First-principles data

PET-MAD-S 1.6 (machine-learned potential) predicts that the (001) surface of MgCuAl2 in Cmcm (7.0 Å film) has a surface energy per unit area of 1.5 J m⁻².
DFT (PBE) gives NbRu2Al in #123 an E_form of -0.6 eV atom⁻¹.
r2SCAN+rVV10 predicts that a (10-10) slab of nickel monoaluminide in #166 (8.7 Å thick film) has a surface energy per unit area of 1.8 J m⁻².
PBE0@PBE predicts that platinum monosulfide in #131 has a computed E_g of 2.3 eV. As measured, PtS (P42/mmc) has a band gap of 0.64 eV (tetragonal, B17, polycrystal, thermal gap, p-type).
r2SCAN+D3(BJ) gives an atomically thin sheet of CdI2-type hafnium disulphide (2-layer) an avg. NN distance r_NN of 2.536 Å, a height difference Δz between the highest and lowest atoms of 8.767 Å and an average layer-to-layer distance of 5.898 Å.
DFT (PBEsol) predicts that a (0001) slab of α-quartz silicon dioxide in #154 (9.1 Å thick film) has an avg. NN distance r_NN of 1.593 Å, a slab thickness d between the centres of the outermost atoms of 8.159 Å and a minimum interatomic distance of 1.521 Å.
DFT (PBEsol) predicts that an atomically thin sheet of Ba4ZrSn3P4Cl4 has an avg. NN distance r_NN of 2.772 Å, a height difference Δz between the highest and lowest atoms of 5.054 Å, a cell parameter a of 8.588 Å, an average nearest-neighbor distance around Sn (CN = 3) of 2.813 Å and an average nearest-neighbor distance around Zr (CN = 3) of 2.467 Å.
r2SCAN meta-GGA gives a (11-20) slab of InAlPAs in #160 (8.2 Å thick film) (remark: doubtful: it includes the strain energy of another functional's geometry) a surface energy per unit area of 0.7 J m⁻².
PBE+D3(BJ) gives a sheet of Sb4Se3Te3 in C2/m (1 layer) an E_form of -0.1 eV atom⁻¹.
PBEsol0 gives a (11-20) slab of GaAl4PAs4 in #160 (8.0 Å thick film) a computed E_g of 2.4 eV.
revTPSS predicts that a (1 1 0) slab of diamond cubic silicon in #227 (film thickness: 9.6 Å, termination: H) has an ionization energy of 4.8 eV.
DFT (PBEsol) predicts that Hf2GeSi3N8 in #6 has a computed E_g of 2.1 eV.